Task: estimate the DD-PBE0 on HSE06 geometries result for a pair made of barium incorporated on the hafnium sublattice and tin incorporated on the hafnium sublattice in monoclinic HfO2 (charge -1, spin 1/2, about C1 symmetry, nucleus: Sn with 6 O at 1.99 to 2.15 Å, part of the defect, 2.91 Å from the atom with the most spin).
Answer: N↑ − N↓ in the atom's Voronoi cell -0.004 electrons